Computed values

We ran r2SCAN with semicore states on an O atom (bonded to 3 In and 1 Ga at 2.03 to 2.31 Å) in InGaZnO4 (amorphous, low density, 4.75 g/cm³) (quenched structure 7, no defects) (remark: such values missed their lab check; a learned potential made the glass) and found that its ¹⁷O QCC (C_Q) is -3.37 MHz.